DFT-r2SCAN predicts that Rb<sub>4</sub>MgF<sub>6</sub> (space group R-3c) has a mean force-constant self-term for Rb of 48 N/m, a mean force-constant self-term for Mg of 179 N/m and a mean force-constant self-term for F of 66 N/m. DFT-r2SCAN gives La<sub>2</sub>ZrO<sub>5</sub> (space group Pnma) a √⟨u²⟩ per Cartesian component for La at 298 K of 0.088 Å, a √⟨u²⟩ per Cartesian component for Zr at 298 K of 0.064 Å and a √⟨u²⟩ per Cartesian component for O at 298 K of 0.097 Å. DFT-r2SCAN predicts that Sr<sub>6</sub>ZrO<sub>8</sub> (space group Fm-3m) (at 300 K) has a cubic anharmonic force as a percentage of the harmonic force at classical thermal displacements of 16, a four-phonon percentage of the total scattering rate of heat-carrying phonons of 5 and a coherence contribution to lattice thermal conductivity in percent of 8. HSE06+SOC gives n-type carriers in Ca<sub>2</sub>MgAsP (space group Cmc2<sub>1</sub>) a maximum power factor divided by relaxation time at room temperature of 6.4 ×10¹⁰ W/(m K² s), a maximum power factor divided by relaxation time at 600 K of 19 ×10¹⁰ W/(m K² s) and a maximum power factor divided by relaxation time at 900 K of 35 ×10¹⁰ W/(m K² s). r2SCAN+rVV10 predicts that TlTmTe<sub>2</sub> (space group R-3m) has a specific heat at constant volume at 298 K of 0.156 J/(g K). DFT-HSE06 predicts that the oxygen 1s core state in Bi<sub>2</sub>Ga<sub>4</sub>O<sub>9</sub> (space group Pbam) has an E<sub>B</sub> measured from E<sub>VBM</sub> of 526.88 eV. r2SCAN+SOC gives p-type conduction in LaInOSe<sub>2</sub> (space group P4/nmm) (remark: The undoped crystal's own electrons and holes change the coefficient by 10 μV/K or more up to 10¹⁸ per cm³ at 900 K, and the second set's often at heavier doping and lower temperature too. Those values hang on the gap, and on giving electrons and holes the same relaxation time. r2SCAN usually makes a gap too narrow. HSE06 gives these bands a gap of 1.59 eV) a 600 K Seebeck coefficient when doped to 1e+18 carriers per cubic centimeter of 586 μV/K, a 600 K Seebeck coefficient when doped to 1e+19 carriers per cubic centimeter of 389 μV/K, a 600 K Seebeck coefficient when doped to 1e+20 carriers per cubic centimeter of 207 μV/K and a 600 K Seebeck coefficient when doped to 1e+21 carriers per cubic centimeter of 100 μV/K. r2SCAN+SOC gives p-type conduction in thallium tetrafluoroborate (space group Pnma) a 900 K Seebeck coefficient when doped to 1e+18 carriers per cubic centimeter of 854 μV/K, a 900 K Seebeck coefficient when doped to 1e+19 carriers per cubic centimeter of 655 μV/K, a 900 K Seebeck coefficient when doped to 1e+20 carriers per cubic centimeter of 457 μV/K and a 900 K Seebeck coefficient when doped to 1e+21 carriers per cubic centimeter of 262 μV/K. r2SCAN+U+rVV10 and HSE06 gives Mn(PF<sub>6</sub>)<sub>2</sub> (space group P-1) a high-frequency dielectric constant ε<sub>∞</sub> of 1.98, a vibrational part of the static dielectric constant of 2.50, a n of 1.41, an optical birefringence of 0.010, a R (below E<sub>g</sub>) of 0.028 and an α<sub>el</sub> of 10.0 Å³ per formula unit. r2SCAN+rVV10 predicts that ScInTe<sub>3</sub> (space group Cmc2<sub>1</sub>) (at 300 K) has a phonon frequency below which 50% of the heat is carried of 28 cm⁻¹ and a phonon frequency below which 90% of the heat is carried of 63 cm⁻¹. r2SCAN+SOC predicts that n-type carriers in MgHgSn<sub>2</sub>As<sub>4</sub> (space group I-4) (remark: The undoped crystal's own electrons and holes change the coefficient by 10 μV/K or more up to 10¹⁸ per cm³ at 600 K and up to 10¹⁸ at 900 K, and the second set's often at heavier doping and lower temperature too. Those values hang on the gap, and on giving electrons and holes the same relaxation time. r2SCAN usually makes a gap too narrow. HSE06 gives these bands a gap of 0.41 eV) has a 300 K Seebeck coefficient when doped to 1e+18 carriers per cubic centimeter of -81 μV/K and a 300 K Seebeck coefficient when doped to 1e+19 carriers per cubic centimeter of -36 μV/K. r2SCAN+SOC predicts that n-type carriers in SrAg<sub>2</sub>SiSe<sub>2</sub>S<sub>2</sub> (space group C2) (remark: The undoped crystal's own electrons and holes change the coefficient by 10 μV/K or more up to 10¹⁸ per cm³ at 900 K, and the second set's often at heavier doping and lower temperature too. Those values hang on the gap, and on giving electrons and holes the same relaxation time. r2SCAN usually makes a gap too narrow. HSE06 gives these bands a gap of 1.35 eV) has a 900 K Seebeck coefficient when doped to 1e+18 carriers per cubic centimeter of -466 μV/K, a 900 K Seebeck coefficient when doped to 1e+19 carriers per cubic centimeter of -285 μV/K and a 900 K Seebeck coefficient when doped to 1e+20 carriers per cubic centimeter of -128 μV/K.